DFT results

formula; symmetry; system; functional; result
Mo3W; P2/m; -; SevenNet-l3i5 (machine-learned potential); bulk modulus 280 GPa
AsIn2P; P-4m2; [001] axis strained uniaxially by +4.5%; RPBE; lowest zone-center optical phonon frequency (negative if imaginary) 59.78 cm⁻¹
sodium tetrafluoroscandate (NaScF4); P-6; -; LDA; calculated minimum direct band gap 5.965 eV
Fe3Ni4Hg; Pmmm; +1.6% biaxial strain in the (001) plane; PET-OMat-S (machine-learned potential); volume 12.5 Å3/atom
GaMgN4ScSn; Pm; +3.6% isotropic strain within the (100) plane; PBEsol; "cell length a 5.128 Å; lattice parameter b 3.491 Å; lattice constant c 6.116 Å; crystallographic density Dx 4.759 g cm⁻³; ⟨dNN⟩ 2.033 Å; smallest first-neighbour distance of nitrogen 1.938 Å"
Al2Co3GeO8; Imm2; uniaxial [100] strain of -2.25%, laterally clamped; PBEsol; net spin moment 0.09 μB/atom
NbSe2; -; sheet; GFN1-xTB (tight binding); lowest zone-center optical phonon frequency (negative if imaginary) 110.9 cm⁻¹
B2TaNbO8; I-4m2; +1% uniaxial strain along [110]; PBEsol; calculated Eg 3.08 eV
BInNP; P3m1; -2.4% isotropic strain within the (0001) plane; PBEsol; "cell length a 3.259 Å; lattice constant c 5.719 Å; crystallographic density Dx 5.384 g cm⁻³; ⟨dNN⟩ 1.798 Å; smallest first-neighbour distance of boron 1.531 Å; maximum distance from B to its first-shell neighbors 1.531 Å"
Hf3NbO8; P-4m2; -1.6% isotropic strain within the (110) plane; PBE; volume 10.8 Å3/atom
Y4Sb2Se3; P-43m; -; r²SCAN; calculated minimum direct band gap 0.172 eV
PtCu3; Pm-3m; -; EAM (force field); bulk modulus 163 GPa